{"formula": "α-AlF3(01-12) (CN = 5 site)", "case": "ligand transfer F* + SiHCl(CH3)2 → Cl* + SiHF(CH3)2, which hands Cl to a top Al atom (originally bonded to 5 F), 1.92 nm² slab cell", "xc": "r2SCAN+rVV10", "r(Cl-Al) at the TS, bond formed [Å]": 2.27, "r(Si-F) at the TS, bond formed [Å]": 1.93, "silicon-chlorine distance in the transition-state geometry, for the bond that breaks [Å]": 2.54, "lower bound on the imaginary frequency of the first-order saddle point [1/cm]": 122}
{"formula": "Fe", "sg": "No. 229", "case": "stretched along [111], otherwise unconstrained", "xc": "GGA-PBEsol", "ΔV/V_0 at 15% tensile strain [%]": 7.7, "ΔV/V_0 at 17.5% tensile strain [%]": 9.0, "ΔV/V_0 at 20% tensile strain [%]": 10.3, "ΔV/V_0 at 22.5% tensile strain [%]": 11.7}
{"formula": "gas-phase dissociative ionization e⁻ + MoCpH(CO) → MoCp(CO)⁺ + H + 2 e⁻", "xc": "r2SCAN-D4//ωB97X-D3(BJ)", "remark": "not checked against measurements", "thermochemical onset at 0 K [eV]": 9.13}
{"formula": "interfacial W at coincident Mo(110)/3C-SiC(111) (Si-terminated)", "case": "one solute atom per 0.84 nm², with SiC strained 2.3% and 0.2% to fit a 6:5 surface-cell match at 19.5° rotation", "xc": "r²SCAN", "remark": "this method missed its lab check; an idealized interface, with no sites tried inside the SiC", "ΔW_sep per solute atom (Rice-Wang), solute on the Mo fracture surface, negative for embrittlement [eV]": -0.01, "areal change in interface separation energy caused by the solute, solute left on the Mo surface [J/m2]": 0.00}